First-principles data

compound & symmetry & functional & result \\
\hline
Zn4IrY5 & P4/mmm, tetragonal & r2SCAN meta-GGA & electric field gradient Vzz at Ir -1.84 ×10²¹ V/m²; (Vxx − Vyy)/Vzz at the Ir site 0.00; size of the Ir NMR quadrupolar coupling CQ 36.3 MHz; highest-frequency Ir NQR line 18.1 MHz \\
Sc4NS & C2/m, monoclinic & r2SCAN meta-GGA & electric field gradient Vzz at N -0.40 ×10²¹ V/m²; (Vxx − Vyy)/Vzz at the N site 0.21; size of the N NMR quadrupolar coupling CQ 0.198 MHz; highest-frequency N NQR line 0.159 MHz; electric field gradient Vzz at S -1.85 ×10²¹ V/m²; (Vxx − Vyy)/Vzz at the S site 0.86 \\
AuBa3Si2 & P2_1/c, monoclinic & r2SCAN meta-GGA & electric field gradient Vzz at Au -49.0 ×10²¹ V/m²; (Vxx − Vyy)/Vzz at the Au site 0.46; size of the Au NMR quadrupolar coupling CQ 648 MHz; highest-frequency Au NQR line 335 MHz \\
Os4LaB4 & P4_2/n, tetragonal & r2SCAN meta-GGA & electric field gradient Vzz at Os 16.3 ×10²¹ V/m²; (Vxx − Vyy)/Vzz at the Os site 0.86 \\
IrCr3Hf2 & P6_3/mmc, hexagonal & r2SCAN meta-GGA & electric field gradient Vzz at Hf 4.16 ×10²¹ V/m²; (Vxx − Vyy)/Vzz at the Hf site 0.43; size of the Hf NMR quadrupolar coupling CQ 339 MHz; highest-frequency Hf NQR line 71.3 MHz \\
IrScH3 & Cmcm, orthorhombic & r2SCAN meta-GGA & electric field gradient Vzz at Ir 22.1 ×10²¹ V/m²; (Vxx − Vyy)/Vzz at the Ir site 0.09 \\
IrAcBa2O6 & C2/m, monoclinic & r2SCAN meta-GGA & electric field gradient Vzz at Ir 25.6 ×10²¹ V/m²; (Vxx − Vyy)/Vzz at the Ir site 0.03; size of the Ir NMR quadrupolar coupling CQ 505 MHz; highest-frequency Ir NQR line 253 MHz \\
Bi5Au3Sb & P31m, trigonal & r²SCAN+rVV10 & electric field gradient Vzz at Au 8.01 ×10²¹ V/m²; (Vxx − Vyy)/Vzz at the Au site 0.50; size of the Au NMR quadrupolar coupling CQ 106 MHz; highest-frequency Au NQR line 55.1 MHz \\
InHgNaCl6 & P-31c, trigonal & r²SCAN+rVV10 & electric field gradient Vzz at Hg 3.43 ×10²¹ V/m²; (Vxx − Vyy)/Vzz at the Hg site 0.00 \\
Ir2Se3 & R-3c & r2SCAN meta-GGA & electric field gradient Vzz at Ir 3.67 ×10²¹ V/m²; (Vxx − Vyy)/Vzz at the Ir site 0.00; size of the Ir NMR quadrupolar coupling CQ 72.4 MHz; highest-frequency Ir NQR line 36.2 MHz \\
In5Pt2Y4 & P2/m, monoclinic & r2SCAN meta-GGA & electric field gradient Vzz at Pt 35.4 ×10²¹ V/m²; (Vxx − Vyy)/Vzz at the Pt site 0.28 \\
PtAg2Ga8 & C2/m & r2SCAN meta-GGA & electric field gradient Vzz at Pt -4.66 ×10²¹ V/m²; (Vxx − Vyy)/Vzz at the Pt site 0.68 \\